Relaxed structures from a DFT study of an O vacancy near the interface of nitrided SiO2 on the polar faces of 4H-SiC

They can include metastable forms and reference structures, such as a clean host or a free molecule. Learned potentials proposed many of the starting structures, and made any amorphous part.

A reaction's end (C83FH4N13O61Si122), relaxed in r2SCAN:
284
Lattice="11.0972 0 0 -0.4268 11.089 0 -0.4669 -0.38 26.8402" pbc="T T T"
C 7.985 0.696 0.541
C 2.026 2.054 0.716
C 3.284 7.286 0.702
C 0.205 7.943 0.698
C 10.127 2.936 0.8
C 6.339 6.51 0.763
N 5.003 1.37 0.93
C 1.212 5.053 0.869
N 8.373 8.779 0.896
N 5.404 9.559 0.874
N 2.448 10.242 0.947
N 10.541 10.964 0.903
N 7.093 3.601 0.978
N 4.191 4.278 0.979
N 9.247 5.818 1.016
Si 9.726 1.13 1.31
Si 5.026 7.847 1.289
Si 1.991 8.544 1.342
Si 10.044 9.283 1.306
Si 7.102 10.001 1.258
Si 1.575 0.318 1.364
Si 6.68 1.895 1.354
Si 3.756 2.581 1.368
Si 0.762 3.326 1.43
Si 8.774 4.129 1.439
Si 5.84 4.77 1.442
Si 2.942 5.509 1.431
Si 8.046 7.07 1.413
Si 4.137 10.751 1.368
Si -0.161 6.243 1.474
C 9.681 1.125 3.218
C 6.709 1.847 3.248
C 4.992 7.764 3.207
C 1.99 8.489 3.239
C 10.123 9.231 3.219
C 7.127 10.02 3.192
C 1.576 0.37 3.255
C 3.711 2.582 3.266
C 0.743 3.325 3.298
C 8.829 4.079 3.307
C 5.854 4.819 3.309
C 2.88 5.555 3.3
C -0.121 6.278 3.326
C 7.978 7.048 3.288
C 4.14 10.724 3.256
Si 6.275 0.131 3.885
Si 3.285 0.86 3.898
Si 0.298 1.595 3.89
Si 8.405 2.343 3.896
Si 5.425 3.079 3.905
Si 2.451 3.819 3.919
Si 10.545 4.551 3.93
Si 7.555 5.319 3.93
Si 4.581 6.053 3.912
Si 1.589 6.777 3.916
Si 9.688 7.529 3.914
Si 6.698 8.288 3.868
Si 3.708 8.996 3.872
Si 0.72 9.73 3.881
Si 8.835 10.479 3.853
C 6.274 0.126 5.788
C 3.288 0.861 5.794
C 0.298 1.595 5.784
C 8.41 2.339 5.791
C 5.431 3.081 5.796
C 2.445 3.822 5.804
C 10.547 4.556 5.811
C 7.556 5.312 5.812
C 4.578 6.051 5.801
C 1.585 6.778 5.808
C 9.687 7.525 5.802
C 6.694 8.27 5.779
C 3.71 8.991 5.78
C 0.725 9.725 5.781
C 8.835 10.469 5.762
Si 1.579 0.359 6.405
Si 9.688 1.098 6.402
Si 6.705 1.847 6.423
Si 3.725 2.588 6.418
Si 0.733 3.322 6.417
Si 8.832 4.071 6.416
Si 5.851 4.811 6.429
Si 2.874 5.55 6.423
Si -0.131 6.291 6.421
Si 7.978 7.037 6.427
Si 4.993 7.771 6.424
Si 2.006 8.501 6.428
Si 10.116 9.246 6.418
Si 7.127 9.986 6.413
Si 4.14 10.717 6.418
C 1.583 0.352 8.288
C 9.688 1.091 8.284
C 6.705 1.848 8.316
C 3.731 2.59 8.298
C 0.733 3.322 8.3
C 8.826 4.073 8.291
C 5.848 4.807 8.32
C 2.876 5.548 8.304
C -0.136 6.293 8.301
C 7.982 7.029 8.324
C 4.992 7.764 8.318
C 2.004 8.497 8.328
C 10.118 9.247 8.315
C 7.127 9.98 8.309
C 4.138 10.713 8.316
Si -0.118 -0.118 8.944
Si 7.986 0.615 8.945
Si 4.995 1.352 8.946
Si 2.033 2.066 8.898
Si 10.09 2.824 8.882
Si 7.131 3.578 8.948
Si 1.162 5.08 8.902
Si 8.411 8.757 8.95
Si 4.144 4.313 8.957
Si 9.265 5.785 8.951
Si 6.272 6.532 8.953
Si 3.287 7.265 8.963
Si 0.29 8.007 8.96
Si 5.42 9.482 8.953
Si 2.428 10.221 8.96
C 10.083 2.82 10.735
C 7.988 0.617 10.844
C 4.99 1.351 10.841
C 2.043 2.056 10.762
C 7.138 3.58 10.846
C 1.164 5.089 10.766
C 8.414 8.761 10.846
C -0.111 -0.111 10.852
C 4.147 4.314 10.868
C 9.268 5.773 10.863
C 6.275 6.53 10.851
C 3.279 7.255 10.872
C 0.278 7.999 10.871
C 5.414 9.471 10.856
C 2.421 10.213 10.872
Si 0.729 3.319 11.172
Si 1.589 0.38 11.511
Si 9.705 1.131 11.459
Si 6.7 1.857 11.456
Si 3.705 2.586 11.474
Si 8.859 4.03 11.482
Si 5.867 4.807 11.491
Si 2.845 5.526 11.501
Si -0.122 6.257 11.504
Si 7.989 7.028 11.455
Si 4.987 7.738 11.502
Si 1.983 8.48 11.496
Si 10.118 9.265 11.485
Si 7.121 9.983 11.469
Si 4.137 10.712 11.469
C 0.729 3.311 12.898
C 6.665 1.86 13.314
C 8 7.037 13.322
C 9.731 1.148 13.354
C 3.688 2.599 13.387
C 8.891 4.001 13.433
C 5.907 4.818 13.406
C 2.825 5.489 13.444
C 4.97 7.709 13.424
C 1.967 8.469 13.383
C 10.117 9.293 13.395
C 7.113 9.993 13.358
C 4.128 10.694 13.36
C 1.596 0.402 13.505
C -0.129 6.231 13.462
Si 0.36 1.816 13.916
Si 2.213 3.72 13.906
Si -0.379 4.359 13.93
Si 3.684 8.968 13.936
Si 6.241 0.141 13.951
Si 3.337 0.876 14.024
Si 5.425 3.113 13.999
Si 7.663 5.309 13.955
Si 9.681 7.567 13.964
Si 6.7 8.249 13.988
Si 8.815 10.536 13.958
Si 8.374 2.27 14.054
Si 4.555 5.952 14.063
Si 1.568 6.719 14.094
Si 0.721 9.732 14.077
C 0.746 3.278 15.22
H 6.708 8.238 15.47
O 3.647 0.974 15.649
O 7.956 5.45 15.576
O 3.495 8.941 15.562
O 8.582 10.777 15.59
N 6.306 0.416 15.684
O 4.564 5.682 15.705
N 9.516 7.778 15.678
N 5.418 3.105 15.766
N 0.742 9.431 15.828
N 1.637 6.799 15.877
Si 7.956 0.896 16.056
Si 5.074 1.463 16.305
H 0.758 3.233 16.31
Si 2.14 8.447 16.301
Si 8.979 6.348 16.449
Si 5.037 4.505 16.742
O 10.364 5.457 16.738
Si -0.619 8.791 16.709
Si 0.636 6.284 17.203
H 9.995 3.993 17.423
O 7.915 1.054 17.652
O 6.138 5.193 17.727
O 0.028 7.699 17.739
F 9.623 3.21 17.791
O 3.93 3.947 17.826
O 8.242 6.791 17.78
O 2.588 8.427 17.83
O 9.745 9.697 17.824
O 4.92 1.53 17.922
Si 6.875 6.383 18.534
O 1.17 5.678 18.628
O 5.962 7.717 18.642
O 0.31 0.662 18.764
Si 4.002 2.607 18.751
O 2.517 2.013 18.933
Si 7.62 0.504 19.144
O 6.066 10.404 19.192
Si 9.999 10.528 19.184
Si 2.487 8.884 19.362
O 2.081 10.445 19.372
Si 1.726 0.766 19.539
O 8.996 -0.106 19.696
Si 5.57 8.916 19.666
O 7.427 5.87 19.956
Si 0.688 6.409 20.043
O 3.983 8.843 19.959
O 7.367 1.803 20.073
O 10.146 6.253 20.118
O 1.453 7.865 20.108
O 4.601 2.833 20.223
O -0.424 9.868 20.546
Si 8.807 5.548 20.748
O 8.924 3.924 20.84
O 1.408 0.905 21.136
O 6.27 8.528 21.063
Si 7.902 2.744 21.292
O 1.189 5.675 21.401
Si 5.127 2.646 21.736
Si 0.197 10.724 21.806
O 6.541 3.426 21.877
O 5.454 1.105 22.143
O 7.656 10.434 22.113
O 8.588 6.135 22.229
Si 6.637 9.239 22.448
O 8.621 1.862 22.453
O 10.541 0.124 22.772
O 3.99 3.137 22.761
O 1.25 9.94 22.764
Si 8.974 0.369 22.972
Si 1.293 5.79 23.006
O 5.344 9.839 23.205
O 2.355 6.922 23.448
O 7.331 8.171 23.399
Si 5.288 0.254 23.51
O 1.827 4.376 23.55
Si 7.729 6.624 23.483
O 6.395 5.721 23.669
O -0.097 6.137 23.744
O 3.724 0.228 23.833
Si 3.185 3.675 24.043
Si 2.032 10.373 24.126
O 8.609 0.033 24.535
O 4.591 7.337 24.709
O 6.129 0.875 24.773
O 4.193 4.701 24.786
Si 5.297 5.878 24.834
O 8.632 6.566 24.806
Si 2.991 7.538 24.792
O 2.562 9.072 24.903
O 1.511 0.145 25.106
O 2.653 2.544 25.073
Si 10.115 6.062 25.097
O -0.051 2.175 25.212
O 8.266 2.373 25.348
Si 7.595 0.87 25.5
O 9.963 4.479 25.462
Si 1.426 1.66 25.677
Si 9.729 2.918 25.822
O 2.519 6.722 26.123
O -0.293 7.145 26.128
O 6.132 5.865 26.212
H 0.786 4.681 26.618

A reaction's end (C83FH4N13O61Si122), relaxed in r2SCAN:
284
Lattice="11.0972 0 0 -0.4268 11.089 0 -0.4669 -0.38 26.8402" pbc="T T T"
C 8.003 0.72 0.532
C 2.045 2.07 0.714
C 3.304 7.301 0.684
C 0.223 7.96 0.667
C 10.148 2.948 0.791
C 6.354 6.532 0.75
N 5.021 1.397 0.918
C 1.238 5.074 0.868
N 8.39 8.805 0.875
N 5.42 9.586 0.858
N 2.466 10.267 0.936
N 10.56 10.987 0.892
N 7.112 3.628 0.96
N 4.21 4.302 0.971
N 9.27 5.839 0.992
Si 7.119 10.028 1.243
Si 9.744 1.15 1.303
Si 6.697 1.922 1.34
Si 5.042 7.872 1.272
Si 2.01 8.567 1.316
Si 10.062 9.305 1.283
Si 1.593 0.34 1.361
Si 3.774 2.607 1.358
Si 0.782 3.347 1.421
Si 8.796 4.153 1.418
Si 5.859 4.795 1.432
Si 2.963 5.533 1.427
Si 8.066 7.094 1.39
Si 4.154 10.778 1.355
Si -0.14 6.266 1.457
C 1.591 0.401 3.248
C 9.697 1.157 3.208
C 6.724 1.882 3.234
C 5.007 7.799 3.189
C 2.005 8.521 3.217
C 10.14 9.263 3.2
C 7.143 10.054 3.175
C 4.156 10.759 3.243
C 3.727 2.616 3.255
C 0.76 3.357 3.287
C 8.847 4.112 3.288
C 5.87 4.852 3.297
C 2.898 5.589 3.292
C -0.105 6.313 3.308
C 7.995 7.082 3.266
Si 6.713 8.324 3.848
Si 8.851 10.512 3.837
Si 6.29 0.167 3.869
Si 3.301 0.895 3.886
Si 0.313 1.63 3.88
Si 8.421 2.379 3.88
Si 5.44 3.115 3.892
Si 2.468 3.855 3.908
Si 10.562 4.587 3.913
Si 7.572 5.354 3.911
Si 4.598 6.09 3.898
Si 1.605 6.813 3.9
Si 9.704 7.565 3.895
Si 3.723 9.032 3.854
Si 0.735 9.762 3.866
C 8.848 10.513 5.746
C 6.287 0.172 5.772
C 3.301 0.907 5.781
C 0.312 1.64 5.772
C 8.424 2.385 5.775
C 5.444 3.127 5.781
C 2.459 3.868 5.791
C 10.561 4.604 5.793
C 7.57 5.359 5.792
C 4.592 6.099 5.785
C 1.6 6.826 5.79
C 9.7 7.572 5.783
C 6.706 8.318 5.758
C 3.722 9.038 5.764
C 0.738 9.769 5.766
Si 1.592 0.405 6.392
Si 9.701 1.145 6.385
Si 6.718 1.895 6.406
Si 3.738 2.635 6.403
Si 0.747 3.371 6.4
Si 8.845 4.12 6.395
Si 5.863 4.861 6.41
Si 2.887 5.6 6.407
Si -0.115 6.341 6.399
Si 7.989 7.087 6.405
Si 5.005 7.821 6.407
Si 2.019 8.549 6.414
Si 10.129 9.294 6.403
Si 7.139 10.034 6.396
Si 4.152 10.764 6.404
C 1.593 0.408 8.276
C 9.699 1.147 8.266
C 6.715 1.906 8.297
C 3.741 2.647 8.283
C 0.746 3.38 8.282
C 8.838 4.134 8.268
C 5.856 4.867 8.298
C 2.887 5.607 8.287
C -0.121 6.356 8.276
C 7.988 7.093 8.298
C 5.001 7.823 8.302
C 2.016 8.556 8.315
C 10.129 9.306 8.3
C 7.136 10.039 8.293
C 4.149 10.77 8.303
Si -0.108 -0.059 8.932
Si 7.996 0.675 8.926
Si 5.004 1.41 8.93
Si 2.043 2.124 8.883
Si 10.103 2.882 8.857
Si 7.139 3.641 8.92
Si 4.152 4.372 8.938
Si 1.172 5.141 8.882
Si 9.277 5.858 8.914
Si 6.28 6.594 8.934
Si 0.302 8.07 8.946
Si 8.421 8.82 8.932
Si 5.429 9.541 8.941
Si 3.297 7.326 8.95
Si 2.44 10.281 8.952
C 2.05 2.12 10.746
C 10.092 2.889 10.708
C 1.169 5.16 10.745
C -0.104 -0.041 10.845
C 7.995 0.689 10.826
C 4.996 1.418 10.825
C 7.143 3.656 10.811
C 4.151 4.381 10.848
C 9.28 5.869 10.809
C 6.28 6.601 10.832
C 8.422 8.837 10.829
C 5.422 9.538 10.845
C 3.286 7.324 10.861
C 0.288 8.076 10.858
C 2.433 10.283 10.869
Si 0.737 3.387 11.148
Si 9.713 1.202 11.443
Si 6.702 1.933 11.422
Si 8.874 4.136 11.405
Si 7.996 7.106 11.428
Si 1.597 0.448 11.507
Si 3.709 2.654 11.457
Si 5.869 4.878 11.467
Si 2.849 5.594 11.484
Si -0.116 6.335 11.48
Si 4.991 7.806 11.493
Si 1.992 8.551 11.493
Si 10.124 9.337 11.482
Si 7.129 10.057 11.452
Si 4.151 10.78 11.468
C 0.736 3.383 12.874
C 6.679 1.955 13.284
C 8.911 4.146 13.294
C 7.999 7.124 13.297
C 7.12 10.074 13.343
C 9.724 1.236 13.361
C 3.69 2.671 13.37
C 5.905 4.894 13.382
C 2.826 5.561 13.422
C -0.126 6.318 13.437
C 4.971 7.782 13.421
C 1.974 8.545 13.382
C 10.114 9.376 13.399
C 4.157 10.774 13.367
C 1.598 0.473 13.509
Si 6.29 0.243 13.94
Si 0.362 1.9 13.91
Si 8.396 2.463 13.882
Si 2.212 3.797 13.888
Si -0.378 4.45 13.882
Si 7.664 5.395 13.906
Si 3.689 9.043 13.949
Si 3.347 0.947 14.012
Si 5.425 3.192 13.977
Si 9.675 7.643 13.963
Si 6.701 8.327 13.969
Si 8.802 10.62 13.963
Si 4.551 6.018 14.054
Si 1.568 6.789 14.083
Si 0.722 9.798 14.09
C 0.728 3.368 15.196
H 8.359 2.576 15.335
O 7.936 5.498 15.528
H 6.716 8.33 15.452
O 3.672 1.031 15.634
O 3.481 8.985 15.576
O 8.558 10.768 15.605
N 6.358 0.523 15.674
N 5.398 3.167 15.741
O 4.531 5.722 15.696
N 9.487 7.826 15.679
N 0.734 9.466 15.842
N 1.623 6.832 15.865
Si 5.091 1.536 16.286
H 0.712 3.346 16.286
Si 2.132 8.468 16.322
Si 8.955 6.371 16.438
Si 7.836 0.379 16.528
Si 4.992 4.536 16.732
O 10.323 5.486 16.695
Si -0.629 8.81 16.716
F 8.469 1.716 17.132
Si 0.591 6.277 17.168
O 6.088 5.214 17.718
O 0.018 7.703 17.727
O 3.902 3.928 17.822
O 8.176 6.817 17.759
O 4.959 1.549 17.903
O 2.587 8.424 17.855
O 9.744 9.704 17.858
O 6.991 10.74 17.883
O 1.135 5.639 18.581
Si 6.865 6.343 18.568
Si 3.993 2.579 18.739
O 0.3 0.621 18.848
O 2.529 1.926 18.922
O 5.951 7.646 18.879
Si 10.003 10.468 19.257
Si 7.483 0.073 19.442
Si 2.41 8.786 19.41
O 2.1 10.375 19.448
Si 1.742 0.702 19.588
O 9.011 -0.219 19.856
O 7.444 5.704 19.922
O 7.334 1.617 19.957
Si 0.646 6.308 20.019
O 5.892 10.185 19.997
O 10.118 6.099 20.123
O 1.313 7.799 20.087
O 3.822 8.55 20.145
Si 5.422 8.629 20.053
O 4.564 2.777 20.226
O -0.376 9.801 20.587
O 8.917 3.75 20.797
Si 8.79 5.385 20.754
O 1.425 0.859 21.187
Si 7.875 2.56 21.196
O 1.203 5.596 21.372
O 6.047 8.111 21.449
Si 5.115 2.571 21.726
O 6.556 3.305 21.793
Si 0.217 10.666 21.849
O 5.438 1.034 22.158
O 8.547 5.998 22.226
O 7.693 10.123 22.168
O 8.538 1.628 22.347
Si 6.602 9.033 22.652
O 10.529 0.019 22.8
O 4.018 3.106 22.767
O 1.277 9.892 22.803
Si 8.944 0.181 22.951
Si 1.304 5.744 22.975
O 2.357 6.885 23.422
O 5.396 9.816 23.38
O 1.835 4.336 23.537
Si 7.73 6.46 23.526
Si 5.304 0.238 23.562
O 7.344 8.018 23.624
O 6.387 5.566 23.678
O -0.085 6.112 23.71
O 3.739 0.197 23.873
Si 3.188 3.631 24.039
Si 2.058 10.329 24.161
O 8.553 -0.037 24.525
O 4.604 7.271 24.646
O 6.127 0.938 24.792
O 4.172 4.65 24.815
Si 5.29 5.81 24.829
O 8.644 6.346 24.831
Si 3.009 7.487 24.764
O 2.6 9.023 24.916
O 1.538 0.087 25.15
O 2.658 2.492 25.055
Si 10.171 6.003 25.091
O -0.04 2.082 25.202
O 8.321 2.353 25.306
Si 7.606 0.875 25.488
O 10.111 4.42 25.466
Si 1.443 1.615 25.682
Si 9.778 2.879 25.811
O 2.549 6.687 26.11
O -0.285 7.145 26.096
O 6.128 5.859 26.203
H 0.826 4.696 26.619

A reaction's end (C83FH4N13O61Si122), relaxed in r2SCAN:
284
Lattice="11.0972 0 0 -0.4268 11.089 0 -0.4669 -0.38 26.8402" pbc="T T T"
C 7.984 0.696 0.542
C 2.025 2.054 0.718
C 3.284 7.286 0.703
C 0.204 7.943 0.699
C 10.126 2.937 0.802
C 6.338 6.511 0.764
N 5.002 1.37 0.932
C 1.211 5.053 0.87
N 8.372 8.779 0.898
N 5.403 9.559 0.876
N 2.447 10.242 0.948
N 10.541 10.964 0.904
N 7.092 3.601 0.98
N 4.19 4.277 0.981
N 9.246 5.818 1.018
Si 9.726 1.13 1.312
Si 5.025 7.847 1.292
Si 1.991 8.544 1.344
Si 10.043 9.282 1.308
Si 7.101 10.001 1.261
Si 1.574 0.318 1.366
Si 6.679 1.895 1.357
Si 3.755 2.581 1.371
Si 0.761 3.326 1.432
Si 8.773 4.129 1.442
Si 5.839 4.77 1.444
Si 2.941 5.509 1.432
Si 8.046 7.07 1.416
Si 4.136 10.75 1.371
Si -0.162 6.244 1.476
C 9.68 1.125 3.22
C 4.991 7.764 3.209
C 1.989 8.488 3.241
C 10.123 9.23 3.221
C 7.126 10.02 3.194
C 1.575 0.369 3.258
C 6.708 1.846 3.25
C 3.71 2.582 3.268
C 0.743 3.325 3.3
C 8.828 4.079 3.309
C 5.853 4.819 3.311
C 2.879 5.555 3.302
C -0.122 6.278 3.328
C 7.978 7.048 3.291
C 4.139 10.724 3.259
Si 6.274 0.13 3.887
Si 3.284 0.859 3.901
Si 0.297 1.595 3.893
Si 8.404 2.343 3.899
Si 5.424 3.079 3.908
Si 2.45 3.819 3.922
Si 10.544 4.551 3.933
Si 7.554 5.318 3.933
Si 4.58 6.053 3.915
Si 1.588 6.776 3.918
Si 9.688 7.529 3.917
Si 6.697 8.288 3.871
Si 3.708 8.996 3.874
Si 0.719 9.73 3.884
Si 8.835 10.478 3.855
C 6.274 0.125 5.791
C 3.287 0.86 5.796
C 0.297 1.594 5.787
C 8.41 2.338 5.794
C 5.43 3.08 5.798
C 2.444 3.821 5.806
C 10.546 4.556 5.813
C 7.556 5.311 5.814
C 4.578 6.05 5.804
C 1.584 6.777 5.809
C 9.686 7.524 5.805
C 6.693 8.269 5.781
C 3.709 8.991 5.783
C 0.724 9.724 5.783
C 8.834 10.468 5.764
Si 1.579 0.358 6.408
Si 9.687 1.097 6.405
Si 6.705 1.846 6.426
Si 3.725 2.587 6.42
Si 0.732 3.321 6.419
Si 8.831 4.07 6.419
Si 5.85 4.81 6.432
Si 2.873 5.549 6.425
Si -0.131 6.29 6.423
Si 7.978 7.036 6.43
Si 4.992 7.771 6.427
Si 2.005 8.5 6.431
Si 10.115 9.245 6.421
Si 7.127 9.986 6.416
Si 4.139 10.716 6.421
C 1.582 0.351 8.291
C 9.688 1.09 8.287
C 6.705 1.847 8.319
C 3.73 2.588 8.3
C 0.733 3.321 8.303
C 8.826 4.072 8.293
C 5.847 4.805 8.322
C 2.875 5.546 8.306
C -0.137 6.292 8.303
C 7.981 7.028 8.326
C 4.991 7.763 8.32
C 2.003 8.496 8.331
C 10.117 9.245 8.318
C 7.126 9.979 8.312
C 4.138 10.712 8.319
Si -0.119 -0.12 8.948
Si 7.985 0.613 8.948
Si 4.995 1.351 8.949
Si 2.032 2.065 8.901
Si 10.09 2.822 8.885
Si 1.161 5.078 8.905
Si 7.131 3.576 8.951
Si 4.143 4.311 8.959
Si 9.265 5.784 8.954
Si 6.271 6.531 8.956
Si 3.286 7.264 8.966
Si 0.289 8.005 8.964
Si 8.41 8.756 8.953
Si 5.419 9.481 8.957
Si 2.427 10.22 8.963
C 10.083 2.817 10.738
C 7.987 0.615 10.848
C 4.989 1.35 10.845
C 2.042 2.053 10.765
C 7.137 3.578 10.85
C 1.163 5.087 10.768
C 8.413 8.759 10.85
C -0.112 -0.113 10.857
C 4.146 4.312 10.868
C 9.268 5.772 10.864
C 6.274 6.528 10.852
C 3.278 7.253 10.873
C 0.277 7.997 10.874
C 5.414 9.469 10.86
C 2.421 10.212 10.876
Si 0.728 3.317 11.176
Si 1.589 0.378 11.516
Si 9.705 1.129 11.462
Si 6.698 1.855 11.459
Si 3.704 2.585 11.477
Si 8.859 4.029 11.484
Si 5.865 4.806 11.492
Si 2.843 5.523 11.502
Si -0.123 6.255 11.509
Si 7.989 7.027 11.458
Si 4.986 7.736 11.504
Si 1.983 8.477 11.499
Si 10.117 9.262 11.491
Si 7.12 9.981 11.474
Si 4.137 10.711 11.473
C 0.727 3.309 12.902
C 6.663 1.857 13.321
C 7.998 7.035 13.322
C 9.73 1.145 13.36
C 3.687 2.598 13.391
C 8.891 4.002 13.433
C 5.904 4.817 13.405
C 2.824 5.485 13.441
C 4.969 7.708 13.424
C 1.968 8.466 13.383
C 10.116 9.289 13.403
C 7.113 9.991 13.367
C 4.129 10.693 13.366
C 1.595 0.399 13.51
C -0.129 6.228 13.465
Si 0.36 1.815 13.921
Si 2.21 3.719 13.91
Si -0.379 4.359 13.941
Si 3.683 8.965 13.938
Si 6.241 0.137 13.958
Si 3.335 0.874 14.027
Si 8.376 2.276 14.044
Si 5.423 3.115 14.001
Si 7.66 5.31 13.958
Si 9.678 7.561 13.977
Si 6.699 8.243 13.993
Si 8.816 10.532 13.966
Si 4.552 5.95 14.059
Si 1.568 6.715 14.097
Si 0.721 9.726 14.083
C 0.737 3.275 15.225
H 6.703 8.235 15.474
O 7.942 5.446 15.573
O 3.497 8.944 15.562
O 8.576 10.783 15.603
N 6.311 0.418 15.702
O 3.65 0.974 15.654
O 4.556 5.681 15.7
N 9.506 7.764 15.686
N 5.42 3.109 15.77
N 0.743 9.419 15.83
N 1.653 6.79 15.873
Si 7.954 0.906 16.037
Si 5.071 1.471 16.308
H 0.73 3.251 16.314
Si 2.144 8.433 16.299
Si 9.003 6.297 16.455
Si 5.029 4.513 16.743
O 10.397 5.448 16.68
Si -0.614 8.762 16.707
Si 0.634 6.256 17.19
O 7.955 1.165 17.655
O 6.108 5.209 17.738
O 0.044 7.682 17.738
O 3.916 3.944 17.818
O 8.261 6.765 17.78
O 2.605 8.413 17.825
O 9.764 9.685 17.824
O 4.929 1.539 17.927
H 8.393 2.832 17.934
F 8.674 3.727 17.964
Si 6.89 6.379 18.528
O 1.179 5.669 18.625
O 5.986 7.728 18.623
Si 3.996 2.612 18.747
O 0.292 0.675 18.777
O 2.515 2.005 18.924
Si 7.62 0.51 19.138
O 6.066 10.422 19.131
Si 10.005 10.513 19.182
O 2.06 10.435 19.347
Si 2.491 8.878 19.35
Si 1.724 0.761 19.533
Si 5.578 8.928 19.633
O 8.988 -0.12 19.663
O 3.993 8.868 19.939
O 7.423 5.88 19.965
Si 0.695 6.404 20.032
O 7.39 1.812 20.067
O 10.152 6.256 20.119
O 1.464 7.863 20.105
O 4.593 2.835 20.221
O -0.431 9.871 20.554
Si 8.811 5.553 20.741
O 8.929 3.927 20.859
O 6.287 8.569 21.031
O 1.423 0.898 21.132
Si 7.902 2.756 21.306
O 1.194 5.676 21.398
Si 5.118 2.65 21.735
Si 0.201 10.728 21.81
O 6.532 3.43 21.871
O 5.453 1.11 22.137
O 7.673 10.444 22.11
O 8.595 6.133 22.227
Si 6.647 9.25 22.431
O 8.611 1.868 22.465
O 10.549 0.148 22.771
O 3.984 3.137 22.761
O 1.247 9.939 22.77
Si 8.98 0.377 22.98
Si 1.292 5.794 23.002
O 5.353 9.845 23.191
O 2.355 6.926 23.447
O 7.329 8.171 23.374
Si 5.291 0.256 23.505
Si 7.733 6.626 23.476
O 1.827 4.382 23.553
O 6.4 5.723 23.67
O -0.096 6.141 23.743
O 3.727 0.226 23.828
Si 3.183 3.679 24.046
Si 2.035 10.374 24.129
O 8.614 0.033 24.539
O 4.593 7.338 24.707
O 6.133 0.875 24.768
O 4.197 4.702 24.784
Si 5.3 5.88 24.834
O 8.633 6.579 24.801
Si 2.993 7.538 24.792
O 2.565 9.074 24.905
O 1.515 0.149 25.107
O 2.654 2.547 25.076
Si 10.114 6.066 25.095
O -0.051 2.18 25.215
O 8.266 2.373 25.349
Si 7.596 0.87 25.502
O 9.956 4.483 25.46
Si 1.426 1.663 25.68
Si 9.729 2.922 25.824
O 2.521 6.722 26.123
O -0.293 7.146 26.13
O 6.133 5.868 26.213
H 0.785 4.682 26.619
